Calculated properties

[hybrid DFT (HSE06)] In₂SnO₅ [Pnnm, #58]: theoretical VBM–CBM gap = 2.6 eV
[HSE06, as a correction to r2SCAN+rVV10] K₂Mg(CO₃)₂ (0001) surface [R3̄m, #166]: ionization potential from the HSE06 hybrid functional = 4.67 eV, EA (HSE06) = -1.50 eV
[r2SCAN+rVV10] RbBa₂Ta₃O₁₀ [P4/mmm, #123]: E_f = -3.2 eV per atom
[DFT (r2SCAN)] GeSi29N40 [Pm]: volume per atom = 10 Å³/atom
[r2SCAN+rVV10] MoRe₂Se₄ [P1, #1]: bulk modulus B_0 = 58 GPa
[DFT (r2SCAN)] B2 ScAg: net magnetization = 0.0 μB per atom
[DFT (r2SCAN)] ZnIn₂GeP₄ (2 1 1) surface [I4̄2m, #121]: surface energy per unit area = 0.8 J/m²
[r2SCAN+rVV10] ordered GaTe₀.₂₅Se₀.₇₅ [Cm, #8]: E_f = -0.6 eV per atom
[r2SCAN+rVV10] Li₂InAlS₄ [I4̄, #82]: E_f = -1.3 eV per atom
[r2SCAN+U] BaV6O11 [Cmcm]: volume per atom = 11 Å³/atom
[DFT (r2SCAN)] ZrPd₅Si (1 1 3) surface [P4/mmm, #123]: surface energy per unit area = 1.7 J/m²
[the study of a defect (r2SCAN, against HSE06's band edges)] monoclinic HfO2 [P21/c], interstitial S: E_form (mid-gap Fermi level, growth conditions favoring the defect) = 4.96 eV, interstitial formation energy at mid-gap (elemental reference) = 4.96 eV
[r2SCAN+rVV10] MgZr3 [Pm-3m]: E_f = 0.1 eV per atom
[learned potential, on a structure that it relaxed and DFT didn't] V₄CrRu (0 0 1) surface [Cmmm, #65]: MLIP adsorption energy of CO at the MLIP-relaxed geometry, without DFT relaxation = -2.14 eV
[r2SCAN+U] ZrVO₄ [I4₁/a, #88] (remark: the magnetic order is undecided): net magnetization = 0.2 μB per atom
[hybrid DFT (HSE06)] Sr5Pb3 [I4/mcm]: theoretical VBM–CBM gap = 0.0 eV
[DFT (r2SCAN)] Sn₅O₂(PO₄)₂ [P1̄, #2]: modulus of rigidity (G) = 12 GPa, elastic modulus = 30 GPa
[DFT (r2SCAN)] La₃Cu₂ [I4/mmm, #139]: E_f = -0.1 eV per atom
[DFT (r2SCAN)] ordered W₀.₅Mo₀.₅ (1 1 2) surface [Cmmm, #65]: electron work function = 4.4 eV
[DFT (r2SCAN)] Sc₃Zn [Pm3̄m, #221]: theoretical VBM–CBM gap = 0.0 eV
[hybrid DFT (HSE06)] Ba₃GeO₄ [Pmn2₁, #31]: theoretical VBM–CBM gap = 3.6 eV
[DFT (r2SCAN)] SmAlO₃ [Pnma, #62], neutral O-site vacancy, O-rich: defect formation energy = 7.0 eV
[HSEsol] AgZn2BO4 [I-42m]: theoretical VBM–CBM gap = 2.1 eV
[DFT (r2SCAN)] Ca₇InNb₈F₄₈ [P1̄, #2]: volume per atom = 18 Å³/atom